First-principles data

formula	system	theory	remark	Gibbs energy barrier at 25 °C (largest rise from the reactants or any minimum reached first, even off the path) [kJ/mol]	log10 of the Eyring rate per bond in s⁻¹ (25 °C, 1 mol/L of etchant)
wet chemical oxidation of the Si-Si bond in silicon (cluster model Si(SiH3)F2-SiH3) by aqueous ClO⁻	microsolvated by 3 additional H2O, c(etchant) = 1 mol/L, oxidation in multiple steps	r2SCAN-D4/SMD//B3LYP-D4	this method missed its lab check; rough, as its top isn't a saddle	40.9	5.6